First-principles data

Q: What does DD-RSH-CAM give for a Bi atom occupying a S lattice site in 2H-tungsten(IV) sulfide (remark: spin-orbit coupling matters here, and is left out; this method missed its lab check)?
A: The transition level ε(0/−1) measured from the VBM is 0.25 eV and the transition level ε(0/−1) measured down from the CBM is 1.37 eV.

Task: estimate the HISS result for a C atom occupying a N lattice site in wurtzite aluminium nitride (net spin 0 μB at charge +3 and 1 μB at charge +2) (remark: one charge is never the lowest (negative U); the spin is unsure; this method missed its lab check).
Answer: transition level ε(+3/+2) measured from the VBM 0.92 eV and transition level ε(+3/+2) measured down from the CBM 5.70 eV

Task: estimate the DD-RSH-CAM result for interstitial Zn in alpha-GeSe (space group Pnma) (remark: a lower state may be missing; this method missed its lab check).
Answer: transition level ε(+2/0) measured from the VBM 0.69 eV and transition level ε(+2/0) measured down from the CBM 0.60 eV

Task: estimate the r2SCAN with HSE06 band edges result for a Sn atom occupying a Si lattice site in hafnium(IV) silicate (HfSiO₄) (space group I4₁/amd) (remark: the host's gap may be too narrow).
Answer: transition level ε(0/−2) measured from the VBM 5.36 eV and transition level ε(0/−2) measured down from the CBM 1.88 eV

Q: What does r2SCAN+rVV10 give for In_ad on free-standing ML h-BN (remark: such values missed their lab check)?
A: The transition level ε(+1/0) measured from the VBM is 1.91 eV and the ε(+1/0) − E_vac is -4.13 eV.

Q: What does DFT-HSE06 give for an interstitial N atom complexed with an interstitial H atom in m-hafnium(IV) oxide (net spin 0 μB at charge 0 and 1 μB at charge -1) (remark: one charge is never the lowest (negative U))?
A: The transition level ε(0/−1) measured from the VBM is 3.87 eV and the transition level ε(0/−1) measured down from the CBM is 1.85 eV.

Task: estimate the r2SCAN+rVV10 result for Ni_Mo in free-standing monolayer 2H-MoTe₂ (remark: such values missed their lab check).
Answer: transition level ε(+2/+1) measured from the VBM -0.53 eV, transition level ε(+2/+1) measured down from the CBM 1.70 eV, ε(+2/+1) − E_vac -5.60 eV, transition level ε(+1/0) measured from the VBM 0.23 eV, transition level ε(+1/0) measured down from the CBM 0.95 eV and ε(+1/0) − E_vac -4.85 eV

Task: estimate the DFT-r2SCAN result for Cu on a lattice site in diamond (carbon) (net spin 3 μB at charge 0 and 2 μB at charge -1) (remark: this method missed its lab check).
Answer: transition level ε(0/−1) measured from the VBM 2.28 eV and transition level ε(0/−1) measured down from the CBM 2.08 eV

Task: estimate the DFT-HSE06 result for Mo on a lattice site in diamond-cubic germanium (space group Fd3̄m) (remark: an unsure finite-size correction; spin-orbit coupling matters here, and is left out; less sure for a partly filled d or f shell; a charge may not be stable; this method missed its lab check).
Answer: transition level ε(0/−1) measured from the VBM 0.70 eV and transition level ε(0/−1) measured down from the CBM 0.06 eV

Task: estimate the r2SCAN+rVV10 with HSE06 band edges + a hydrogenic model with r2SCAN's band mass result for a Hf atom occupying an In lattice site in cubic indium monoarsenide (space group F4̄3m) (remark: spin-orbit coupling matters here, and is left out; less sure for a partly filled d or f shell; this method missed its lab check).
Answer: transition level ε(+1/0) measured from the VBM 0.42 eV and transition level ε(+1/0) measured down from the CBM 0.00 eV

Task: estimate the DFT-HSE06 result for Mg on Y's site in rhombohedral YOF (space group R-3m) (remark: the host's gap may be too narrow; not checked against measurements).
Answer: transition level ε(+1/−1) measured from the VBM 1.71 eV and transition level ε(+1/−1) measured down from the CBM 4.91 eV

Q: What does G0W0@r2SCAN + r2SCAN relaxation energies give for interstitial Pt in cubic Y2O3 (space group Ia-3) (remark: a lower state may be missing; spin-orbit coupling matters here, and is left out; less sure for a partly filled d or f shell; a charge may not be stable; the carriers may be the host's own; the host's gap may be too narrow; not converged with the cell's size; not checked against measurements)?
A: The transition level ε(−2/−3) measured from the VBM is 5.99 eV.

Task: estimate the DD-RSH-CAM result for a Cr atom occupying a Ga lattice site in monoclinic gallium sesquioxide (on the 4i site with 6 O neighbours at a mean 2.00 Å) (remark: less sure for a partly filled d or f shell; a charge may not be stable; the host's gap may be too wide; this method missed its lab check).
Answer: transition level ε(+1/0) measured from the VBM 1.45 eV and transition level ε(+1/0) measured down from the CBM 4.29 eV

Task: estimate the DFT-HSE06 result for a Ta atom occupying a Mg lattice site in sellaite (magnesium difluoride) (remark: spin-orbit coupling matters here, and is left out; less sure for a partly filled d or f shell; the host's gap may be too narrow).
Answer: transition level ε(+3/+2) measured from the VBM 3.08 eV, transition level ε(+3/+2) measured down from the CBM 6.39 eV, transition level ε(+2/+1) measured from the VBM 5.12 eV, transition level ε(+2/+1) measured down from the CBM 4.34 eV, transition level ε(+1/0) measured from the VBM 7.34 eV and transition level ε(+1/0) measured down from the CBM 2.12 eV

Task: estimate the r2SCAN with HSE06 band edges result for a C atom occupying a B lattice site in cubic boron monophosphide (remark: may be too deep; only probably shallow; this method missed its lab check).
Answer: transition level ε(+1/0) measured from the VBM 1.88 eV and transition level ε(+1/0) measured down from the CBM 0.08 eV

Task: estimate the r2SCAN+rVV10 with spin–orbit coupling result for an adatom of B on free-standing monolayer 2H-MoS2 (remark: such values missed their lab check).
Answer: transition level ε(+2/+1) measured from the VBM -0.51 eV, transition level ε(+2/+1) measured down from the CBM 2.23 eV and ε(+2/+1) − E_vac -6.63 eV

Task: estimate the r2SCAN with HSE06 band edges result for an Au atom occupying a Si lattice site in disilicon dinitride oxide (Si₂ON₂) (space group Cmc2₁) (remark: spin-orbit coupling matters here, and is left out; less sure for a partly filled d or f shell; the host's gap may be too narrow).
Answer: transition level ε(+1/0) measured from the VBM 0.70 eV, transition level ε(+1/0) measured down from the CBM 5.91 eV, transition level ε(0/−1) measured from the VBM 2.04 eV, transition level ε(0/−1) measured down from the CBM 4.57 eV, transition level ε(−1/−2) measured from the VBM 3.37 eV and transition level ε(−1/−2) measured down from the CBM 3.24 eV

Measurements on GaN (P63mc) find a defect level above the valence band of 0.57 eV (for Zn, acceptor, one of four Zn-related levels) and a defect level above the valence band of 0.37 eV (for Zn, acceptor, one of five Zn levels).
Q: What does DFT-r2SCAN give for Zn on Ga's site in wurtzite GaN (space group P63mc) (net spin 1 μB at charge 0 and 0 μB at charge -1) (remark: depends on the cell's size; this method missed its lab check)?
A: The transition level ε(0/−1) measured from the VBM is 0.20 eV and the transition level ε(0/−1) measured down from the CBM is 2.17 eV.

Q: What does DFT-HSE06 give for substitutional OH on the S site in freestanding single-layer 1T-ZrS₂ (remark: depends on the cell's size; the carrier is lower when delocalised; such values missed their lab check)?
A: The transition level ε(0/−1) measured from the VBM is 2.22 eV, the transition level ε(0/−1) measured down from the CBM is -0.16 eV and the ε(0/-1) − E_vac is -4.89 eV.

Task: estimate the DFT-r2SCAN result for an Os atom occupying a Si lattice site in alpha-quartz silicon(IV) oxide (net spin 2 μB at charge +2 and 1 μB at charge +1) (remark: the spin is unsure; this method missed its lab check).
Answer: transition level ε(+2/+1) measured from the VBM 0.28 eV and transition level ε(+2/+1) measured down from the CBM 6.32 eV

Task: estimate the DFT-HSE06 result for a Li atom occupying a Zr lattice site in m-zirconium(IV) oxide (net spin 0 μB at charge -1 and 1 μB at charge -2) (remark: one charge is never the lowest (negative U)).
Answer: transition level ε(−1/−2) measured from the VBM 2.13 eV and transition level ε(−1/−2) measured down from the CBM 3.16 eV

Task: estimate the DFT-HSE06 result for Ru on Al's site in alpha-Al2O3 (space group R-3c) (in its lowest form at each charge) (remark: not checked against measurements).
Answer: transition level ε(0/−1) measured from the VBM 4.36 eV, pressure derivative of the (0/-1) level position above the valence-band maximum 10 meV/GPa and pressure coefficient of the energy separation from the (0/-1) level up to the CBM 41 meV/GPa

Q: What does r2SCAN+rVV10 with spin–orbit coupling give for a vacancy of Te beside a vacancy of Te in the same plane in free-standing monolayer GaTe (remark: such values missed their lab check)?
A: The transition level ε(+1/0) measured from the VBM is -0.01 eV, the transition level ε(+1/0) measured down from the CBM is 1.72 eV, the ε(+1/0) − E_vac is -5.41 eV, the transition level ε(0/−1) measured from the VBM is 0.92 eV, the transition level ε(0/−1) measured down from the CBM is 0.80 eV and the ε(0/-1) − E_vac is -4.49 eV.

Q: What does DD-r2SCAN give for W on Si's site in 3C-SiC (space group F-43m) (in its lowest form at each charge) (remark: not checked against measurements)?
A: The transition level ε(+2/+1) measured from the VBM is 1.21 eV, the pressure derivative of the (+2/+1) level position above the valence-band maximum is 6 meV/GPa and the pressure coefficient of the energy separation from the (+2/+1) level up to the CBM is -8 meV/GPa.

Q: What does DFT-HSE06 give for intralayer interstitial O in free-standing monolayer MoSe₂ (2H phase) (remark: such values missed their lab check)?
A: The transition level ε(+1/0) measured from the VBM is -0.12 eV, the transition level ε(+1/0) measured down from the CBM is 2.10 eV and the ε(+1/0) − E_vac is -5.85 eV.

Q: What does HISS give for interstitial C next to interstitial H in diamond cubic Si (space group Fd-3m) (net spin 0 μB at charge +1 and 1 μB at charge 0) (remark: this method missed its lab check)?
A: The transition level ε(+1/0) measured from the VBM is 0.76 eV and the transition level ε(+1/0) measured down from the CBM is 0.66 eV.

Task: estimate the r2SCAN+rVV10 with HSE06 band edges result for a Re atom occupying a Zn lattice site in zincblende zinc telluride (remark: spin-orbit coupling matters here, and is left out; less sure for a partly filled d or f shell).
Answer: transition level ε(+1/0) measured from the VBM 1.16 eV and transition level ε(+1/0) measured down from the CBM 1.16 eV

Q: What does r2SCAN with HSE06 band edges give for interstitial C in hexagonal La2O3 (space group P-3m1) (remark: r2SCAN misplaces the host's 4f levels; a lower state may be missing; a charge may not be stable; the host's gap may be too narrow)?
A: The transition level ε(0/−1) measured from the VBM is 3.59 eV, the transition level ε(0/−1) measured down from the CBM is 1.69 eV, the transition level ε(−1/−2) measured from the VBM is 3.76 eV and the transition level ε(−1/−2) measured down from the CBM is 1.52 eV.

Q: What does DFT-r2SCAN give for interstitial O in amorphous In-Ga-Zn-O with an In:Ga:Zn atomic ratio of 5:1:6 (at a site where it rests at charge 0 as a peroxide ion, with O bonded to Zn at 2.04 Å, In at 2.22 Å, and O bonded to In at 2.36 Å, In at 2.44 Å, In at 2.47 Å) (remark: a learned potential made the glass; not checked against measurements, and a related check on crystals missed; one site in one model; includes a lasting rearrangement of the glass)?
A: The transition level ε(0/−2) measured from the VBM is 0.55 eV.

Q: What does r2SCAN+rVV10 give for Ag_ad on free-standing ML phosphorene (remark: depends on the cell's size; such values missed their lab check)?
A: The transition level ε(0/−1) measured from the VBM is 1.26 eV, the transition level ε(0/−1) measured down from the CBM is -0.23 eV and the ε(0/-1) − E_vac is -3.93 eV.

Task: estimate the r2SCAN+rVV10 with HSE06 band edges result for Sn on Cd's site in wurtzite CdS (space group P63mc) (remark: a charge may not be stable).
Answer: transition level ε(+2/+1) measured from the VBM 1.33 eV, transition level ε(+2/+1) measured down from the CBM 0.90 eV, transition level ε(+1/0) measured from the VBM 1.52 eV and transition level ε(+1/0) measured down from the CBM 0.71 eV

Q: What does HISS give for an Ag atom occupying a Si lattice site in beta-trisilicon tetranitride (space group P6₃/m) (net spin 4 μB at charge +1 and 3 μB at charge 0) (remark: the spin is unsure; this method missed its lab check)?
A: The transition level ε(+1/0) measured from the VBM is 0.68 eV and the transition level ε(+1/0) measured down from the CBM is 5.94 eV.